Simulation summary

| Formula | Case | Functional | Remark | Result |
|---|---|---|---|---|
| the reactant complex of the gas-phase reaction Si(CH3)3(N(CH3)2) + Si(OH)(NH2)3 → Si(CH3)3(OSi(NH2)3) + HN(CH3)2 | singlet; second reactant: a molecular model of a silanol on nitride; surface modeled: silicon nitride | PBE0-D3(BJ)//ωB97X-D3(BJ) | not checked against measurements | enthalpy at 298 K relative to the separated reactants -40.2 kJ/mol |
| gaseous AlH2Ph | name: dihydrido(phenyl)aluminium | ωB97M-V without VV10//ωB97X-D3(BJ) | - | dipole moment 1.00 D |